Simulation summary

Calculations on polar orthorhombic (Pca21) HfO2 with Gd on 6.25% of the cation sites and compensating vacancies on 1.56% of the O sites (clamped to the polar phase's (001) plane at 0% biaxial strain, in its own lowest orientation, one quasi-random Hf30Gd2O63 cell) with HSE06 on r²SCAN+rVV10 geometries (remark: not checked against measurements) yield an energy relative to the polar orthorhombic Pca2_1 film of 0.0 meV per formula unit.